Hf₂ZrSe₄S₂ (#8) was studied in HSE06, where its computed bandgap equals 1.35 eV.
Within HSE06, ScHfCo₄ (#216) is found to have a density of states within about 0.2 eV of the Fermi energy of 0.742 states/eV per atom.
Experimentally, unstrained OsSi2 (Cmce) has a band gap of 1.4 eV (approximate, from intrinsic conduction, high-temperature resistivity). Within HSE06, OsSi₂ (#225) (using the FeSi₂ cell parameters) is found to have a computed bandgap of 0.00 eV.
LuHBrI (#186) was studied in LDA, where its formation energy equals -1.62 eV atom⁻¹.
Within TASK, ZnHgC₄N₄Se₃S (#1) (remark: doubtful) is found to have a directionally averaged hole effective mass (harmonic mean) of 3.197 mₑ.
Within r2SCAN, Hg3Zn5S5Se3 (P3m1) (+2.4% biaxial strain in the (0001) plane) is found to have a computed bandgap of 0.33 eV.
LaGaSe2 (P21) was studied in PBEsol, where its minimum first-shell distance around Ga equals 2.498 angstrom and its longest Ga bond length in the first coordination shell equals 3.219 angstrom.
Within PET-OMAD-S (machine-learned potential), WV₂Ru₅ (#42) is found to have an average volume per atom of 13.6 Å³ per atom.
Within PBEsol, YCo₂BGe (#107) is found to have an average volume per atom of 13.1 Å³ per atom.
Rh₃Pd (#139) was studied in rSCAN, where its computed bandgap equals 0.00 eV.
Cs₂Sb₂STe₂Se (#1) (using the Rb₂Sb₂STe₂Se cell parameters) was studied in DD-RSH-CAM, where its computed bandgap equals 2.15 eV.
Within r2SCAN, ScIn₂GaO₆ (#187) is found to have a formation energy of -2.36 eV atom⁻¹.
Sr3S2Te (P-3m1) was studied in HSE06, where its computed direct band gap equals 2.921 eV.
Within MACE-MPA-0 (machine-learned potential), Rb₂CdBr₄ (#139) is found to have a softest optical mode frequency at q = 0 (negative if unstable) of 10.70 cm^-1.
Within PBEsol, CaAgGa₂Ge (#107) is found to have an elastic constant C33 of 137.7 GPa, an elastic constant C44 of 32.20 GPa, a ħω_p (directional average) of 4.801 eV, a basal-plane Drude plasma energy ħω_p of 5.662 eV, a free-carrier plasma energy in the c direction of 2.249 eV and a bulk resistivity × MFP, directional mean of 20.21 10⁻¹⁶ Ω m².
Cd₂ZnO₃ (#9) was studied in PBEsol, where its Hill-averaged shear modulus GH equals 21.96 GPa, its isotropic Young's modulus in the Voigt–Reuss–Hill (VRH) scheme equals 61.98 GPa, its VRH Poisson's ratio equals 0.411, its speed of sound (longitudinal, polycrystalline) equals 4.750 km/s, its transverse elastic wave velocity in the polycrystal equals 1.843 km/s and its θD^el equals 255.2 K.
Within rVV10, MoTiSe₂Te₂ (#10) (using the HfTiSe₂Te₂ cell parameters) is found to have a density of states within about 0.2 eV of the Fermi energy of 0.566 states/eV per atom, a spin polarization near the Fermi level of 48.78 % and a maximum local spin moment of 1.595 μB.
Y2In3Ga3N8 (P3m1) was studied in PBEsol, where its average volume per atom equals 14.5 Å³ per atom.
Within r2SCAN, Pt₃Ag₂ (#164) is found to have a computed bandgap of 0.00 eV.
Hf3BN2 (Immm) was studied in CHGNet 0.3.0 (machine-learned potential), where its softest optical mode frequency at q = 0 (negative if unstable) equals 84.44 cm^-1.
Within BEEF-vdW, Zr₃N (#182) is found to have a density of states within about 0.2 eV of the Fermi energy of 0.679 states/eV per atom.
ZrAuCu₄ (#216) ((111) biaxial strain, ε = -0.8%) was studied in HSE06, where its density of states within about 0.2 eV of the Fermi energy equals 0.412 states/eV per atom, its elastic strain energy equals 1.632 meV/atom and its mean in-plane stress (negative in compression) equals -2.332 GPa.
Within PBEsol, MgHg2Zn3Te6 (P3m1) (-2.4% uniaxial strain along [0001]) is found to have an average volume per atom of 30.6 Å³ per atom.
Within r²SCAN+SOC, NaInTiF₆ (#149) is found to have an average volume per atom of 17.1 Å³ per atom.